Calculations on ordered In0.2Al0.8P(100) surface in No. 82 (17.5 Å film) with r²SCAN+D3(BJ)-ATM yield an ionization potential of 5.2 eV. With DFT-LDA, we obtain for the (11-20) surface of Cd3HgTe4 in P3m1 (6.9 Å film) an ionization potential of 5.6 eV. With r²SCAN+D3(BJ)-ATM, we obtain for the (11-20) surface of InAl4AsSb4 in R3m (6.5 Å film) an ionization potential of 5.2 eV. Calculations on a freestanding sheet of ordered PtS0.5Se1.5 in No. 8 (1 layer) with HSEsol (remark: doubtful: this k-mesh is coarse for a metal) yield an ionization potential of 6.4 eV. Calculations on a freestanding sheet of Sb6S4Te5 in No. 12 (2 layers) with DFT-LDA yield an ionization potential of 5.3 eV. Calculations on the (100) surface of Ca2MoO5 in C2 (8.6 Å film) with r2SCAN meta-GGA yield an ionization potential of 5.5 eV. With DFT-LDA, we obtain for the (0001) surface of CsMo3S3 in P63/m (4.4 Å film) an ionization potential of 4.0 eV. With DFT-LDA, we obtain for the (100) surface of PbClI in P4/nmm (9.5 Å film) an ionization potential of 6.6 eV. Calculations on In3PAs2(100) surface in No. 44 (6.4 Å film) with WC yield an ionization potential of 5.0 eV. With r²SCAN+D3(BJ), we obtain for Te substituting for Se in a sheet of MgPSe3 (1 in 24) an ionization potential of 6.1 eV. Calculations on LiBa2AgP2(11-20) surface in No. 187 (8.9 Å film) with r²SCAN+D3(BJ)-ATM+SOC yield an ionization potential of 3.1 eV. Calculations on a freestanding sheet of Sn3ZnO4 in No. 38 (2 layers) with DFT-LDA (remark: doubtful) yield an ionization potential of 4.7 eV. With HSE06 hybrid DFT, we obtain for SrCa5S6(010) surface in No. 12 (6.0 Å film) an ionization potential of 4.6 eV. Calculations on the (010) surface of MgZn4O5 in Immm (6.4 Å film) with r2SCAN meta-GGA yield an ionization potential of 5.1 eV. With HSE06 hybrid DFT, we obtain for MoZnInF6(11-20) surface in No. 149 (5.5 Å film) an ionization potential of 6.0 eV. With BLYP, we obtain for PdAg2F5(110) surface in No. 15 (9.6 Å film) an ionization potential of 5.4 eV. Calculations on BaScAgS2Se(110) surface in No. 63 (3.8 Å film) with DFT (PBEsol) yield an ionization potential of 4.5 eV. With HSE06 hybrid DFT, we obtain for KCrS2(10-10) surface in No. 164 (6.2 Å film) an ionization potential of 5.1 eV. Calculations on PbF3(001) surface in No. 225 (4.5 Å film) with DFT-LDA yield an ionization potential of 8.7 eV. With HISS, we obtain for ordered Rb0.5K0.5C(010) surface in No. 62 (5.7 Å film) an ionization potential of 4.5 eV. With HISS, we obtain for the (010) surface of Cd2SeTe in Cm (6.7 Å film) an ionization potential of 6.3 eV. With GAM, we obtain for CsLaTe2(11-20) surface in No. 166 (11.7 Å film) an ionization potential of 4.0 eV. Calculations on a (100) film of YInGaN3 (about 11 Å thick (on the ordered crystal's own axes), with P for the outermost N) with HSE06 hybrid DFT yield an ionization potential of 5.9 eV. With HSE12s, we obtain for ordered CdS0.2Te0.8(100) surface in No. 119 (6.8 Å film) an ionization potential of 5.7 eV.